Computed values

Formula  Symmetry  System  Theory  Result
ω-Ta  -  -  rSCAN  density of electronic states g(E) within roughly 0.2 eV on either side of the Fermi level 0.970 states/eV per atom; ⟨vF⟩ 4.906 10⁵ m/s
HfZrTiN3  P3m1, trigonal  +0.5% biaxial strain in the (0001) plane  WC  density of electronic states g(E) within roughly 0.2 eV on either side of the Fermi level 0.340 states/eV per atom
AuCuIn2Sn4  P-3m1, trigonal  -  PBE+D3  density of electronic states g(E) within roughly 0.2 eV on either side of the Fermi level 0.360 states/eV per atom
CrSe2  -  2D slab  DFT (LDA)  density of electronic states g(E) within roughly 0.2 eV on either side of the Fermi level 0.884 states/eV per atom; spin polarization near EF 89.02 %; maximum site-projected spin moment 2.267 μB